Calculated properties

Calculations on HfSiS4 (space group I41/amd) with HSE03 yield a calculated Eg^dir of 2.678 eV and a hole effective mass mh* harmonically averaged over directions of 0.925 m_0. Calculations on YPtAu2 (space group P4/mmm) with r²SCAN yield an average volume per atom of 19.0 Å³ per atom. Calculations on rhombohedral ordered Cd0.8Mg0.2S0.8Se0.2 (space group R3m) (+1.6% biaxial strain parallel to (11-20)) with r²SCAN (remark: doubtful) yield a low-frequency dielectric constant of 8.9. Calculations on Al4P3As (space group P-4m2) (+0.8% uniaxial strain along [100]) with OFR2 yield a strain energy of 0.461 meV atom⁻¹ and a tension-positive uniaxial stress of 0.970 GPa.